DFT results

Formula	Space group	Case	Theory	Remark	Ionization energy [eV]
HfTeSe<sub>4</sub>	C2/m	atomically thin sheet, 2L	r2SCAN	-	5.66
CdHgTe2	P3m1	(11-20) surface, 4.6 Å film	PBEsol	-	5.33
ordered In<sub>0.75</sub>Al<sub>0.25</sub>As<sub>0.5</sub>Sb<sub>0.5</sub>(11-20) surface	P3m1	thickness t = 4.4 Å	r2SCAN	-	5.48
In<sub>4</sub>Ga<sub>2</sub>Te<sub>3</sub>Se<sub>3</sub>	Cm	atomically thin sheet, 2L	LDA	doubtful	5.07
SnWMoS<sub>6</sub>	Cm	atomically thin sheet, 1L	rVV10	-	5.91
CuIn<sub>2</sub>AsTe<sub>2</sub>(100) surface	I-4m2	thickness t = 4.4 Å	GAM	-	4.28
Na<sub>3</sub>Tl<sub>2</sub>Br<sub>5</sub>(100) surface	C2/m	thickness t = 6.3 Å	r2SCAN	-	6.36
KZnP(11-20) surface	P6<sub>3</sub>/mmc	thickness t = 4.0 Å	r2SCAN	-	3.21
ScAg<sub>2</sub>InO<sub>4</sub>(10-10) surface	P-3m1	thickness t = 11.2 Å	r2SCAN	-	5.56
zinc blende beryllium polonide(110) surface	-	thickness t = 6.2 Å	PBEsol	-	4.91
ordered Sc<sub>0.2</sub>In<sub>0.8</sub>N(010) surface	Cm	thickness t = 7.0 Å	optB88-vdW	-	4.81
Rb2PdSSe	Imm2	(100) surface, 7.4 Å film	HSE06	-	2.98
TiCl2	Fmm2	sheet, 1 layer	rev-vdW-DF2	-	4.44
BaCuBi	I41md	(110) surface, 8.3 Å film	r2SCAN+SOC	-	3.32
CsMnVCl<sub>6</sub>(11-20) surface	P312	thickness t = 9.5 Å	HSE06	-	7.30
KHgSe	-	(001)-oriented film, thickness ≈ 7 Å, indices referred to the ordered cell, Rb substituted for the outermost K	HSE06@PBE	-	3.18
InGa<sub>5</sub>Te<sub>3</sub>Se<sub>3</sub>	Cm	atomically thin sheet, 2L	vdW-DF-cx	doubtful	5.21
SrYCuSe<sub>3</sub>(001) surface	P2<sub>1</sub>/m	thickness t = 8.7 Å	mTASK	-	4.25
Li<sub>2</sub>Ba<sub>2</sub>SbBi(11-20) surface	P-6m2	thickness t = 12.3 Å	PBEsol	-	3.25
SnHgS<sub>2</sub>(001) surface	P-1	thickness t = 9.2 Å	HSEsol	-	6.37
ScCuSSe(100) surface	C2/m	thickness t = 12.4 Å	LDA	-	4.99
PbFCl-type BaFI(100) surface	-	thickness t = 9.2 Å	r2SCAN	-	5.44
tristrontium dibismuthide (Sr<sub>3</sub>Bi<sub>2</sub>)	P-3m1	(11-20) face, thickness t = 5.6 Å	r2SCAN	-	3.38
MgCd<sub>2</sub>O<sub>3</sub>(100) surface	Cmc2<sub>1</sub>	thickness t = 15.8 Å	vdW-DF3-opt2	-	6.06
FeAs<sub>4</sub>(110) surface	C2/m	thickness t = 10.5 Å	r2SCAN+rVV10	-	4.97
AsSe<sub>2</sub>	C2/m	atomically thin sheet, 3L	vdW-DF2	-	5.27
ZnInAsSe(11-20) surface	R3m	thickness t = 4.2 Å	HSE06	-	5.90
CaZnSi(11-20) surface	P6<sub>3</sub>/mmc	thickness t = 10.4 Å	optB86b-vdW	-	4.09
Sr<sub>2</sub>ScO<sub>3</sub>F(100) surface	P4/nmm	thickness t = 6.0 Å	SOGGA	-	3.87
ordered Cd<sub>0.4</sub>Zn<sub>0.6</sub>S<sub>0.2</sub>Se<sub>0.8</sub>(100) surface	C2	thickness t = 9.1 Å	r2SCAN	-	5.68
PbSn<sub>4</sub>S<sub>5</sub>(100) surface	I4	thickness t = 9.1 Å	LDA	-	4.87
BaTiS<sub>4</sub>(001) surface	C2/c	thickness t = 5.6 Å	r2SCAN+D3(BJ)	-	5.36